{"formula": "clean (111) surface of copper", "case": "surface Cu atom (bonded to 9 Cu, and to O of the adsorbate; 0.1 Å above the adsorbate-free surface's top heavy atom; one of 2 alike) beside intact adsorbed Si(OMe)4, coverage 1.14 × 10¹⁴ cm⁻²", "xc": "r2SCAN+rVV10", "min. Cu-Cu bond distance [angstrom]": 2.53, "maximum Cu–Cu bond length [angstrom]": 2.55, "Cu(surface)-O(adsorbate) bond distance [angstrom]": 2.26}